[harmonic transition-state theory on optB88-vdW//rev-vdW-DF2] the reaction CO2* → CO* + O* on Si-terminated tetragonal MoSi2(112) precovered with 7.3 O per nm², 1.24 nm² cell (remark: the same calculation in rev-vdW-DF2 missed its lab check on clean surfaces' barriers; the layer has a lower arrangement that the search missed; the surface itself rearranges; counts from the reactant's rearranged layer; the top may be too high, as its layer is in a higher form than the reactant's; may include a further rebuilding of the surface; any barrier to entering the layer is left out; only an estimate, as no saddle converged): log10 of the reactive sticking probability at 300 °C, assuming no blocking by the layer = 0.0
[rev-vdW-DF2] CH3CHCH adsorbed on the Hf/N-terminated HfN(100) surface (remark: the program warned about an electronic state): shortest adsorbate-to-substrate C–Hf bond distance = 2.28 angstrom, maximum C-H bond length within the adsorbate = 1.11 angstrom, max. C-C bond length (adsorbate) = 1.51 angstrom
[r2SCAN+rVV10] amorphous SiO2 with 4.1 OH per nm², band of the Si-C stretch of CH2 bonded to C and Si (mixed with the skeletal bend at Si bonded to C, two Cl and O; one mode per cell) at the reacting site after the step O-H* + Si(nPr)Cl3 → O-Si(nPr)Cl2* + HCl, 1.5 nm² cell (remark: one small patch, and a learned potential made the glass; the product may have lower forms): mean bond length ⟨r⟩ of the stretching bonds = 1.839 angstrom, interatomic force constant along the bond axis, from the Cartesian Hessian = 15.9 eV/Å², fraction of the band's vibrational character from the assigned motion = 33 %
[rev-vdW-DF2 with HSE06 band edges] 2H-WS2 (space group P63/mmc), B atom occupying a W lattice site, chemical potentials referenced to the elemental phases (remark: not checked against measurements): defect formation energy at mid-gap = 4.83 eV, favoured charge state with the Fermi energy at the middle of the band gap = -1 e
[scalar-relativistic r2SCAN] isolated Rb⁰–La⁰ atom pair, lowest state found, repulsive part of V(R), classical collision of moving La with stationary Rb, lab-frame projectile energy (remark: not checked against measurements): S_n(E = 263 eV) = 729 eV Å², S_n(E = 788 eV) = 1320 eV Å², S_n(E = 2625 eV) = 2330 eV Å², S_n(E = 7876 eV) = 3700 eV Å²
[optB88-vdW//rev-vdW-DF2] CO2 adsorbed on Mo(321) (remark: the same calculation in rev-vdW-DF2 missed its lab check on binding energies): harmonic free energy of adsorption at 10 Pa and 200 °C = -0.88 eV, harmonic free energy of adsorption at 10 Pa and 300 °C = -0.63 eV, harmonic free energy of adsorption at 10 Pa and 400 °C = -0.39 eV
[HSE06 hybrid DFT] H_i in the interfacial region of Si4O5N2 on Si(001), 1.9 Å deep in the amorphous Si4O5N2 measured from interface #2, number of bonds: 1 to N for charge +1 e, 1 to Si for charge -1 e (remark: one site in one model; shallow levels aren't counted; its depth differs with its charge): stable defect charge at E_F − E_V = 0, with E_V that of Si = 1 e, q at E_F = E_CBM of Si = -1 e
[r2SCAN meta-GGA] amorphous InGaZnO4, Zn atom (bonded to 3 O at 1.90 to 1.92 Å), defect-free, quenched sample 8 (remark: such values missed their lab check; a learned potential made the glass): ⁶⁷Zn quadrupole coupling constant (C_Q) = 54.5 MHz, asymmetry parameter of the nuclear quadrupole interaction = 0.05
[r2SCAN on HSE06 geometries] diamond cubic Si (space group Fd-3m), substitutional Pt paired with substitutional As, charge -1, spin 1, about C3v symmetry, nucleus: Pt with 3 Si at 2.31 Å and 1 As at 2.42 Å, part of the defect and with the most spin (remark: the ground state is unsure; sensitive to the k-mesh): Voronoi spin population of the atom = 0.430 electrons
[r2SCAN+rVV10] Si₂Ge≡Si• centre near the HfO2/SiO2/Si0.75Ge0.25(001) interface, Si0.75Ge0.25 pseudomorphically strained to Si, 0.4 Å into the Si0.75Ge0.25 from interface 1, the upper (001) face of Si0.75Ge0.25 against SiO2, total charge 0, reaction: Si• + H2 → Si-H + H (remark: one path at one site in one model; the released atom ends up bonded, not free; a higher saddle may be missing; the same calculation in HSE06 missed its lab check): E_TS relative to neutral DB + H2(g) = 1.04 eV
[LAK on r2SCAN geometries] non-crystalline Ga2O3, O atom (bonded to 3 Ga at 1.84 to 2.10 Å), sample 2, generated by quenching, no defect introduced (remark: such values missed their lab check; a learned potential made the glass): ¹⁷O QCC (C_Q) = 3.55 MHz
[r2SCAN meta-GGA] molecular O2 at an interstitial site in a-In-Ga-O (In:Ga atomic ratio 2:1), void-adjacent sites (mean), Fermi energy at the CB minimum, w.r.t. O2 gas (remark: a learned potential made the glass; not checked against measurements, and a related check on crystals missed; without dispersion): formation energy at charge 0 = 1.15 eV, formation energy at charge -1 = 0.53 eV, formation energy at charge -2 = 0.23 eV